Simulation summary

According to N12-SX, trigonal Hf2 Se3 Te3 Ti1 [P3m1, #156] has a density of states within about 0.2 eV of the Fermi level of 0.150 states/eV per atom.
According to DFT-r2SCAN, tetragonal In1 S2 Tl1 [I4/mcm, #140] has a density of states within about 0.2 eV of the Fermi level of 0.166 states/eV per atom.
At the HISS level, B11 TiAu (+1.6% [001] uniaxial strain) shows a density of states within about 0.2 eV of the Fermi level of 0.342 states/eV per atom and a mean Fermi velocity of 6.496 10⁵ m/s.
According to DFT-r2SCAN, tetragonal Au1 Cu2 Mg1 [I-4m2, #119] has a density of states within about 0.2 eV of the Fermi level of 0.287 states/eV per atom, a mean Fermi velocity of 11.34 10⁵ m/s, a Drude plasma energy (mean over directions) of 8.369 eV, a Drude plasma energy (in the basal plane) of 8.211 eV, a Drude plasma energy (along c) of 8.676 eV and a resistivity times mean free path, ρλ (mean over directions) of 8.219 10⁻¹⁶ Ω m².
According to rev-vdW-DF2, Ag6In [C2/m] has a density of states within about 0.2 eV of the Fermi level of 0.279 states/eV per atom.
According to rVV10, ZnTi5 [P-6m2] (on the lattice of MgTi5) has a density of states within about 0.2 eV of the Fermi level of 1.082 states/eV per atom.
At the optB88-vdW level, trigonal Hf1 Mo1 S2 Te2 [P-3m1, #164] (remark: doubtful: it relaxed to a cell whose proportions differ from the given one's by over 8%) shows a density of states within about 0.2 eV of the Fermi level of 0.528 states/eV per atom and a largest spin moment on one atom of 0.000 μB.
At the DFT-r2SCAN level, tetragonal Al1 Mg1 Ni2 [P4/mmm, #123] shows a density of states within about 0.2 eV of the Fermi level of 0.527 states/eV per atom, a mean Fermi velocity of 5.250 10⁵ m/s, a shear modulus (Hill average) of 60.99 GPa, a Young's modulus (Hill average) of 159.0 GPa, an elastic constant C11 of 259.5 GPa and an elastic constant C12 of 30.95 GPa.
At the DFT-HSE06 level, hexagonal Mg3 Ru1 [P6_3/mmc, #194] shows a density of states within about 0.2 eV of the Fermi level of 0.413 states/eV per atom.
At the DFT-PBEsol level, tetragonal Ag1 Pd5 Se1 [P4/mmm, #123] (remark: doubtful) shows a density of states within about 0.2 eV of the Fermi level of 0.493 states/eV per atom.
According to DFT-r2SCAN, hexagonal Ge1 Pd1 Ti1 [P6_3/mmc, #194] (remark: doubtful) has a density of states within about 0.2 eV of the Fermi level of 0.751 states/eV per atom.
According to DFT-PBEsol, Hf2Co [P-3m1] has a density of states within about 0.2 eV of the Fermi level of 1.165 states/eV per atom.
At the GFN1-xTB (tight binding) level, trigonal Mo1 S1 Se3 Ti1 [P3m1, #156] ((0001) biaxial strain, ε = +0.8%) (remark: doubtful: it relaxed to a cell whose proportions differ from the given one's by over 8%) shows a density of states within about 0.2 eV of the Fermi level of 0.653 states/eV per atom, an energy relative to the unstrained cell of 1.283 meV/atom and a mean in-plane stress, positive in tension of 1.158 GPa.
At the r²SCAN+D3(BJ) level, monoclinic O1 P2 Ti1 Zr1 [C2/m, #12] shows a density of states within about 0.2 eV of the Fermi level of 0.171 states/eV per atom.
At the rev-vdW-DF2 level, tetragonal Hf3 Se2 [I4/mmm, #139] shows a density of states within about 0.2 eV of the Fermi level of 0.335 states/eV per atom.
At the r²SCAN+D3(BJ)-ATM+SOC level, WTiSi3C5 [P3m1] (-0.8% uniaxial strain along [11-20]) (remark: doubtful: the cells may differ in a second way, such as a distortion that only some of them made, so their differences needn't come from the stated change) shows a density of states within about 0.2 eV of the Fermi level of 0.250 states/eV per atom, an energy relative to the unstrained cell of -0.322 meV/atom and a uniaxial stress, positive in tension of -1.676 GPa.
According to r²SCAN+rVV10, tetragonal Co1 Fe2 Mn2 Ni1 [P4mm, #99] has a density of states within about 0.2 eV of the Fermi level of 0.606 states/eV per atom, a spin polarisation near the Fermi level of -50.21 % and a largest spin moment on one atom of 3.615 μB.
According to DFT-r2SCAN, Hf3Si2 [P4/mbm] (+1% biaxial strain in the (001) plane) has a density of states within about 0.2 eV of the Fermi level of 0.649 states/eV per atom, an energy relative to the unstrained cell of 3.048 meV/atom and a mean in-plane stress, positive in tension of 2.473 GPa.
According to DFT-HSE06, Ti3Mo3Al2 [Pmm2] (on the lattice of W3Mo3Al2) has a density of states within about 0.2 eV of the Fermi level of 0.920 states/eV per atom.
At the AM05+SOC level, LaAuAs [I41md] shows a density of states within about 0.2 eV of the Fermi level of 0.576 states/eV per atom.
At the vdW-DF2 level, D022 VPd3 [I4/mmm, #139] shows a density of states within about 0.2 eV of the Fermi level of 0.958 states/eV per atom, a mean Fermi velocity of 2.747 10⁵ m/s, a spin polarisation near the Fermi level of 45.92 % and a largest spin moment on one atom of 0.928 μB.
At the DFT (LDA) level, orthorhombic Ge2 Ta1 Ti1 [Pmmm, #47] shows a density of states within about 0.2 eV of the Fermi level of 0.683 states/eV per atom and a mean Fermi velocity of 4.030 10⁵ m/s.